Calculated properties

- AlPSe (C2/m), at 300 K: r2SCAN+rVV10 cubic anharmonicity of the forces at classical thermal amplitudes as a percentage of the harmonic term 16, four-phonon scattering as a percentage of all scattering of heat-carrying phonons 9, percent of lattice heat conduction due to interband phonon tunneling 0.00
- Al2Se4O11 (Pc, monoclinic), at T = 300 K: r²SCAN cubic anharmonicity of the forces at classical thermal amplitudes as a percentage of the harmonic term 14, four-phonon scattering as a percentage of all scattering of heat-carrying phonons 8, percent of lattice heat conduction due to interband phonon tunneling 14
- MgNiP2O7 (C2): r2SCAN+U total magnetic moment per atom 0.00 μB/atom
- zinc-blende MgTe, hole transport: HSE06 + spin-orbit coupling S at carrier concentration 1e+18 cm⁻³ and T = 600 K 640 μV K⁻¹, S at carrier concentration 1e+19 cm⁻³ and T = 600 K 442 μV K⁻¹, S at carrier concentration 1e+20 cm⁻³ and T = 600 K 250 μV K⁻¹, S at carrier concentration 1e+21 cm⁻³ and T = 600 K 99 μV K⁻¹
- BAsO3 (P-1, triclinic): r2SCAN+rVV10 avg. on-site spring constant k of B 605 N/m, avg. on-site spring constant k of As 388 N/m, avg. on-site spring constant k of O 348 N/m
- magnesium chromium selenide MgCr4Se8 (F-43m, cubic), at T = 300 K: r²SCAN median mean free path of heat-carrying phonons 61 nm, median phonon group velocity (heat-carrying modes) 1.8 km s⁻¹, median lifetime of the phonons responsible for heat conduction 27 ps
- chalcopyrite MgSiAs2, conduction electrons: PBEsol on HSE06 bands transport effective mass along the a axis at 300 K 0.33 m0, conductivity effective mass m*_σ along c (T = 300 K) 0.41 m0
- strontium neptunium fluoride SrNp2F12 (I4/mcm, tetragonal): r²SCAN √⟨u²⟩ per Cartesian component for Sr at 298 K 0.099 Å, √⟨u²⟩ per Cartesian component for Np at 298 K 0.097 Å, √⟨u²⟩ per Cartesian component for F at 298 K 0.146 Å
- barium aluminum sulfide BaAl2S4 (Cccm, orthorhombic), at T = 300 K: r2SCAN+rVV10 lattice thermal conductivity (κ_l) along [100] 9.2 W/(m·K), κ_L,b 2.9 W/(m·K), phonon thermal conductivity parallel to c 2.7 W/(m·K)
- MgGeTeO6 (P-31c, trigonal): r²SCAN high-frequency dielectric constant 3.47, ε_ion 6.18, optical index n 1.86, n_max − n_min 0.192, sub-gap reflectivity R 0.091, electronic contribution to the polarizability 10.5 Å³ per formula unit
- intermetallic MnPd2 (Pnma, orthorhombic), at T = 300 K: r²SCAN (remark: metallic, and in good metals electrons carry most of the heat; the lattice part leaves out scattering by electrons, so may be too high) lattice component of thermal conductivity (κ_l) 4.2 W/(m·K), κ_lat without phonon-isotope scattering 4.3 W/(m·K), lattice thermal conductivity at a grain size of 100 nm 3.5 W/(m·K), lattice contribution to the thermal diffusivity 1.6 mm²/s, C_V per unit volume 2.66 MJ/(m³ K), heat-capacity-weighted mean anharmonic linewidth relative to frequency (%) 1.6
- C6H10N4O8S2Zn (P-1): HSE high-frequency dielectric constant 2.58, optical index n 1.61, n_max − n_min 0.154, sub-gap reflectivity R 0.054, electronic contribution to the polarizability 24.8 Å³ per formula unit
- BeGeAsP (I2_12_12_1, orthorhombic): r²SCAN wavenumber of the most intense Raman band 244 1/cm, Raman peak area percent (strongest line) 23, scattering efficiency of the strongest Raman-active phonon 4100 ×10⁻⁹ per cm per sr, Raman efficiency (total) 18000 ×10⁻⁹ per cm per sr, directionally averaged high-frequency permittivity 10.34
- CoSb2O6 (P-31m): r2SCAN+U (remark: without LO-TO splitting) highest-frequency Γ mode without LO–TO splitting 662 1/cm
- CrY6Si2S14 (P1, triclinic), at T = 300 K: r²SCAN frequency at 50% cumulative lattice thermal conductivity for 100 nm grains 50 1/cm, frequency at 90% cumulative lattice thermal conductivity for 100 nm grains 122 1/cm
- calcium yttrium silver selenide CaYAgSe3 (P2_1/m, monoclinic): r2SCAN + spin-orbit coupling (remark: The undoped crystal's own electrons and holes change the coefficient by 10 μV/K or more up to 10¹⁸ per cm³ at 900 K, and the second set's often at heavier doping and lower temperature too. Those values hang on the gap, and on giving electrons and holes the same relaxation time. r2SCAN usually makes a gap too narrow. HSE06 gives these bands a gap of 1.52 eV) carrier concentration n = p in the undoped material at 600 K 1.9e+15 cm⁻³, carrier concentration n = p in the undoped material at 900 K 1.1e+17 cm⁻³
- Ta3S5 (P1), holes: HSE06 + spin-orbit coupling S at carrier concentration 1e+18 cm⁻³ and T = 300 K 4 μV K⁻¹, S at carrier concentration 1e+19 cm⁻³ and T = 300 K 19 μV K⁻¹, S at carrier concentration 1e+20 cm⁻³ and T = 300 K 70 μV K⁻¹, S at carrier concentration 1e+21 cm⁻³ and T = 300 K 26 μV K⁻¹
- InP4N7 (Pmn21): r²SCAN √⟨u²⟩ per Cartesian component for In at 0 K 0.048 Å, √⟨u²⟩ per Cartesian component for P at 0 K 0.037 Å, √⟨u²⟩ per Cartesian component for N at 0 K 0.052 Å
- aluminum oxide Al2O3 (Pbca, orthorhombic), at T = 600 K: r²SCAN phonon thermal conductivity in the a direction inside one 100 nm grain 8.8 W/(m·K), phonon thermal conductivity in the b direction inside one 100 nm grain 7.7 W/(m·K), c-axis lattice thermal conductivity of a single 100 nm grain 7.0 W/(m·K)
- potassium technetium iodide K2TcI6 (P2_1/c, monoclinic): r2SCAN+rVV10 c_v at 298 K 0.235 J g⁻¹ K⁻¹
- Hf2TiN (Immm): PBEsol + spin-orbit coupling plasma frequency along the a axis 4.6 eV, plasma frequency along the b axis 3.0 eV, plasma frequency ω_p along c 3.1 eV
- thallium dysprosium telluride TlDyTe2 (R-3m, rhombohedral): HSE undoped electrical conductivity over relaxation time along the a axis at 600 K 0.00081 ×10¹⁸ per Ω m s, undoped electrical conductivity over relaxation time along the a axis at 900 K 0.030 ×10¹⁸ per Ω m s, intrinsic electrical conductivity in the c direction divided by the relaxation time at 600 K 0.00084 ×10¹⁸ per Ω m s, intrinsic electrical conductivity in the c direction divided by the relaxation time at 900 K 0.030 ×10¹⁸ per Ω m s
- lanthanum palladium silicide LaPd2Si2 (I4/mmm, tetragonal): r²SCAN phonon energy at 50% accumulation of the 77 K electrical resistivity 12 meV
- ThNBr (P4/nmm), at 600 K: r2SCAN+rVV10 median mean free path of heat-carrying phonons 8.8 nm, median phonon group velocity (heat-carrying modes) 2.5 km s⁻¹, median lifetime of the phonons responsible for heat conduction 4.4 ps